Simulation summary

At the MACE-MPA-0 (machine-learned potential) level, intermetallic BeNi3Al2 (Cmmm) shows a lowest optical phonon at the zone centre (negative if imaginary) of 120.2 cm⁻¹.
According to DFT (LDA), AlGaNP (P3m1) has a lowest optical phonon at the zone centre (negative if imaginary) of 63.73 cm⁻¹.
At the DFT-PBE level, PbSiGe2 (R3m) shows a lowest optical phonon at the zone centre (negative if imaginary) of 43.77 cm⁻¹.
At the PET-OMAD-S (machine-learned potential) level, InGa4P5 (Imm2) shows a lowest optical phonon at the zone centre (negative if imaginary) of 60.40 cm⁻¹.
At the PET-OMat-S (machine-learned potential) level, Ni4InSb (P-6m2) shows a lowest optical phonon at the zone centre (negative if imaginary) of 43.52 cm⁻¹.
At the DFT (LDA) level, ordered AlP0.8As0.2 (R3m) shows a lowest optical phonon at the zone centre (negative if imaginary) of 61.22 cm⁻¹.
According to SevenNet-0 (machine-learned potential), mercury titanium nitride (HgTiN2) (P3m1) has a lowest optical phonon at the zone centre (negative if imaginary) of -73.22 cm⁻¹.
According to DFT-PBE, PtTiSiGe (Pmc21) has a lowest optical phonon at the zone centre (negative if imaginary) of 80.98 cm⁻¹.
At the EAM (force field) level, intermetallic TiCuAl2 (Imm2) (remark: doubtful: it relaxed to a cell whose proportions differ from the given one's by over 8%) shows a lowest optical phonon at the zone centre (negative if imaginary) of 89.59 cm⁻¹.
At the DFT-PBEsol level, YPtCd (I4mm) shows a lowest optical phonon at the zone centre (negative if imaginary) of 89.21 cm⁻¹.
According to MACE-MPA-0 (machine-learned potential), HfTa2C3 (Immm) has a lowest optical phonon at the zone centre (negative if imaginary) of 109.9 cm⁻¹.
At the DFT-PBE level, PdZnAl4 (I422) shows a lowest optical phonon at the zone centre (negative if imaginary) of 98.18 cm⁻¹.
According to PET-OMat-S+D3(BJ) (machine-learned potential), Ga2In3As3Sb2 (R3m) has a lowest optical phonon at the zone centre (negative if imaginary) of 25.44 cm⁻¹.
According to PET-MAD-S 1.6+D3(BJ) (machine-learned potential), aluminum vanadium carbide (AlVC2) (R3m) has a lowest optical phonon at the zone centre (negative if imaginary) of 197.8 cm⁻¹.
According to DFT-PBE, ordered Mg0.2Zn0.8Te (R3m) has a lowest optical phonon at the zone centre (negative if imaginary) of 26.40 cm⁻¹.
According to DFT-PBE, TaNbP2 (Imm2) has a lowest optical phonon at the zone centre (negative if imaginary) of 157.1 cm⁻¹.
At the DFT-PBE level, intermetallic WCu5 (P6322) shows a lowest optical phonon at the zone centre (negative if imaginary) of 51.13 cm⁻¹.
At the SevenNet-l3i5 (machine-learned potential) level, intermetallic TiCoCuAl (Pmm2) shows a lowest optical phonon at the zone centre (negative if imaginary) of 76.85 cm⁻¹.
According to SevenNet-0 (machine-learned potential), PdNiGeSi (Pmn21) (remark: doubtful: it relaxed to a cell whose proportions differ from the given one's by over 8%) has a lowest optical phonon at the zone centre (negative if imaginary) of 72.07 cm⁻¹.
According to DFT-PBEsol, molybdenum chromium carbide (MoCrC2) (P-3m1) has a lowest optical phonon at the zone centre (negative if imaginary) of 250.5 cm⁻¹.
At the MACE-MPA-0 (machine-learned potential) level, Au5CuSn6 (P-3m1) shows a lowest optical phonon at the zone centre (negative if imaginary) of 24.33 cm⁻¹.
According to DFT-PBE, ordered AlP0.5As0.5 (R3m) has a lowest optical phonon at the zone centre (negative if imaginary) of 90.15 cm⁻¹, a mean electronic relative permittivity of 8.796, a long-wavelength refractive index (mean over directions) of 2.966 and a birefringence (extraordinary less ordinary index) of 0.000.
According to DFT-PBEsol, hafnium titanium nitride (HfTi2N3) (C2/c) has a lowest optical phonon at the zone centre (negative if imaginary) of 121.4 cm⁻¹.
According to SevenNet-l3i5 (machine-learned potential), intermetallic Fe2CoNi (I4/mmm) has a lowest optical phonon at the zone centre (negative if imaginary) of 151.2 cm⁻¹.
According to Stillinger-Weber (force field), Zn4S3Te (P3m1) has a lowest optical phonon at the zone centre (negative if imaginary) of 55.23 cm⁻¹.
At the PET-OMAD-S (machine-learned potential) level, SnMg2SiN4 (I-4) shows a lowest optical phonon at the zone centre (negative if imaginary) of 217.8 cm⁻¹.
At the PET-OMat-S (machine-learned potential) level, TiCs2Cl3Br3 (R3m) shows a lowest optical phonon at the zone centre (negative if imaginary) of 29.18 cm⁻¹.
At the PET-OMAD-S (machine-learned potential) level, hafnium tungsten oxide (HfWO4) (P-1) shows a lowest optical phonon at the zone centre (negative if imaginary) of 126.5 cm⁻¹.
According to DFT-PBE, vanadium nickel fluoride (VNiF) (R3m) has a lowest optical phonon at the zone centre (negative if imaginary) of 105.3 cm⁻¹.
At the SevenNet-l3i5 (machine-learned potential) level, ordered RuP0.5As0.5 (Pmc21) shows a lowest optical phonon at the zone centre (negative if imaginary) of 87.70 cm⁻¹.
At the MACE-MPA-0 (machine-learned potential) level, intermetallic Nb2WMo2 (Fmm2) shows a lowest optical phonon at the zone centre (negative if imaginary) of 71.38 cm⁻¹.
According to PET-OMat-S (machine-learned potential), InBNP (R3m) has a lowest optical phonon at the zone centre (negative if imaginary) of 137.6 cm⁻¹.